Q: What does r2SCAN+U shifted to the HSE06 gap give for BiMnO₅P in P-1, no. 2?
A: The index of refraction at 589 nm for light polarized perpendicular to the ab-plane is 1.94, the refractive index n at 40° from [010] (λ = 589 nm) is 1.98 and the refractive index at 589 nm in a direction 48° from the a axis is 2.01.

Task: estimate the DFT-r2SCAN result for Pa₃N₄Se in P4/mmm, no. 123.
Answer: ΔEf -2.0 eV/atom

Q: What does DFT-r2SCAN give for Ca2Zn3Al in Cm?
A: The principal EFG component Vzz at the Al site is 1.22 ×10²¹ V/m², the electric field gradient asymmetry η at the aluminum nucleus is 0.23, the Al quadrupolar coupling constant CQ (absolute value) is 4.33 MHz and the highest Al NQR frequency is 1.28 MHz.

Q: What does r2SCAN+rVV10 shifted to the HSE06 gap give for Tl5I4Br in Immm?
A: The static index of refraction (electronic only) is 2.36, the electronic dielectric constant is 5.59, the refractive index at 589 nm is 2.55, the static electronic birefringence is 0.004, the Δn(589 nm) is 0.006 and the lowest photon energy with direct absorption coefficient α_dir ≥ 1 μm⁻¹ is 2.66 eV.